First-principles data

| Formula | Case | Method | Remark | O 1s XPS peak position on a binding-energy scale zeroed at the adsorbate-free surface's vacuum level and calibrated with one measured line [eV] | Binding energy offset of the oxygen 1s photoemission peak from the substrate's own peak [eV] |
|---|---|---|---|---|---|
| (-111)-oriented monoclinic HfO2 after surface hydroxylation (2.3 × 10¹⁴ terminal and 2.3 × 10¹⁴ bridging OH groups/cm²) | O atom (bonded to C, and to Hf of the surface; O-C 1.17 Å, O-surface Hf 2.49 Å; one of 2 alike) of intact adsorbed W(CO)6, at a coverage of 0.76/nm² | HSE06 ΔSCF on r²SCAN+rVV10 geometries | its lab check passed, but had no case like this; a bond of the surface opens | 538.11 | 2.91 |
| hydroxylated α-cristobalite SiO2(101) (single silanols, 4.9 OH/nm²) | surface O atom (bonded to Si, and to Hf of the adsorbate; 0.3 Å below the adsorbate-free surface's top heavy atom) beside the adsorbed product of the step O-Hf(NEt2)3* + NH3 → O-Hf(NH2)(NEt2)2* + HNEt2 (earlier: Hf(NEt2)4 binds at O-H and loses NEt2 as HNEt2), at a coverage of 0.61/nm² | PBEsol ΔSCF on r²SCAN+rVV10 geometries | its lab check passed, but had no case like this; the product may have lower forms | 536.40 | -1.54 |